Compound  Space group  Case  Functional  Remark  Result  observed
LuScO3  C2/m  (001) surface, 17.6 Å film  MACE-MPA-0 (machine-learned potential)  -  surface energy 0.86 J/m2  -
TiBeCTe  R3m  (11-20) surface, 8.4 Å film  PET-MAD-S 1.6 (machine-learned potential)  doubtful: the cells may differ in a second way, such as a distortion that only some of them made, so their differences needn't come from the stated change  surface energy -0.95 J/m2  -
FeLaSi  P4/nmm  (100) surface, 4.0 Å film  DFT-PBEsol  -  net magnetic moment 0.31 μB/atom  -
Mo3WO12  Cm  -  rev-vdW-DF2  without LO-TO splitting  highest zone-center phonon frequency 1008 cm-1  -
CdI2-type hafnium disulfide  -  2D slab, 3 layers  HSE06@PBE  -  electron affinity 4.86 eV  -
ruthenium  -  (111)-oriented film, about 13 Å thick, with Rh for the outermost Ru  DFT-PBEsol  -  density of states within about 0.2 eV of the Fermi level 1.136 states/eV per atom  -
yttrium niobate  P21  (100) surface, 15.6 Å film  DFT-PBE  -  surface energy 0.85 J/m2  -
MgSr3Se4  Pm-3m  -  PET-OMAD-S (machine-learned potential)  -  shear modulus (Hill average) 28.02 GPa; Young's modulus (Hill average) 69.93 GPa; highest zone-centre vibration of the computed cell 172.7 cm⁻¹; Poisson's ratio (Hill average) 0.248; longitudinal speed of sound in a polycrystal 4.314 km/s; transverse speed of sound in a polycrystal 2.497 km/s  -
Sn2SSe2Te  P3m1  bismuth substituting for tellurium, under -1% of biaxial strain in the (0001) plane (on the ordered crystal's own axes), 1 in 4  PBE+D3(BJ)  -  density of states within about 0.4 eV of the Fermi level 0.338 states/eV per atom  -
In2SeS  R3m  sheet, 2 layers  PBE+D3(BJ)  -  cleavage energy 0.31 J/m2  -
IrLaP  I41md  (110) surface, 7.3 Å film  DFT-PBEsol  -  surface energy 1.25 J/m2  -
Ir2BaP2  I4/mmm  -  rSCAN  -  density of states within about 0.2 eV of the Fermi level 0.478 states/eV per atom  -
RhRu  C2/m  (001) surface, 4.1 Å film  DFT-r2SCAN  -  calculated band gap 0.00 eV  -
ZrPb2GeO6  I4mm  nitrogen substituting for oxygen (site 3 of 3), 16.7% N  DFT-PBE  -  net spin moment of the cell 0.929 μB; largest spin moment on one atom 0.793 μB  -
Sn3Si4Ge  R3  -  SevenNet-0 (machine-learned potential)  -  elastic constant C44 16.03 GPa; highest zone-centre vibration of the computed cell 332.3 cm⁻¹; energy of mixing from Sn3Ge5 and Sn3Si5 in the R3 structure 7.016 meV/atom; Poisson's ratio (Hill average) 0.373; Vickers hardness (empirical estimate) 2.241 GPa; longitudinal speed of sound in a polycrystal 3.959 km/s  -
Sn3MoO8  Immm  -  PET-OMat-S (machine-learned potential)  -  bulk modulus 185 GPa  -
Cd3Zn3TeS2Se3  P31m  (10-10) surface, 6.3 Å film  DFT-PBE  -  mean distance to the nearest neighbour 2.424 Å; distance between the film's outermost nuclei 4.491 Å; shortest distance between two atoms 2.270 Å  -
NbTaHf2C4  P4/mmm  (110) surface, 6.8 Å film  DFT-PBE  -  work function 3.31 eV  -
Ru2RbGe2  Fddd  (010) surface, 5.3 Å film  optB88-vdW  -  density of states within about 0.2 eV of the Fermi level 1.032 states/eV per atom  -
AlGaAsP  Cm  (010) surface, 11.8 Å film  HSE06@PBE  -  calculated smallest direct gap 2.308 eV  -
NbVTa2O10  Amm2  -  RPBE  -  calculated band gap 1.92 eV  -
γ-copper(I) bromide  F-43m  -  DFT-PBEsol  -  lattice constant a 5.589 Å; density 5.458 g/cm³; mean distance to the nearest neighbour 2.420 Å; mean distance from Br to its 4 nearest neighbours 2.420 Å  a = 5.68 Å (cubic), density 5.05 g/cm³
GeSi2  C2/m  -  HSE06@PBE  -  calculated band gap 1.12 eV  -
ZrSSe  -  neutral sulfur monovacancy in a sheet, 36-atom cell  DFT-PBEsol  -  work function 5.04 eV  -